First-principles data

Calculations on a 22 µm, 2×10¹⁵ cm⁻³ doped 3C-GaN drift region with PBEsol yield a mixing enthalpy ΔH_mix relative to the binaries of 6.5 meV/atom.

Calculations on GaSb (ε = +1.5%) with PBEsol yield a mixing enthalpy ΔH_mix relative to the binaries of 0.0 meV/atom.

Calculations on 10 µm of 2H-AlN, doped to 6e16 cm⁻³ with PBEsol yield a mixing enthalpy ΔH_mix relative to the binaries of 0.0 meV/atom.